DFT results

Within r2SCAN on HSE06 geometries, Ga-site Ir (IrGa) in wurtzite gallium nitride [P6_3mc] (charge -1, spin 3/2, about C3v symmetry, nucleus: Ga with 4 N at 1.90 to 1.97 Å, 3.15 Å from the atom with the most spin, mean of 3 alike) is found to have a quadrupole coupling eQVzz/h of ⁶⁹Ga of -12.2 MHz and a net spin on the atom (in its Voronoi cell) of 0.010 electrons.

The Zn–S complex (ZnGa–SO) in monoclinic gallium oxide (charge 0, spin 1/2, on the Ga site with 4 O at a mean 1.84 Å and the O site with 3 Ga at a mean 1.91 Å, about Cs symmetry, nucleus: Ga with 4 O at 1.83 to 1.88 Å, 3.21 Å from the atom with the most spin, mean of 2 alike) was studied in PBEsol on HSE06 geometries (remark: this charge is never the stable one), where its quadrupole coupling eQVzz/h of ⁶⁹Ga equals 16.9 MHz and its net spin on the atom (in its Voronoi cell) equals 0.001 electrons.